First-principles data

Formula; Symmetry; Functional; Remark; Hole mass (harmonic mean over directions) [m_e]
Ga3Al2N5; Imm2; PBE; doubtful; 0.507
BAl2PAs2; Imm2; WC; -; 0.249